1. BiAuK2 (space group Cmcm, No. 63): r²SCAN+rVV10 formation energy per atom -0.49 eV per atom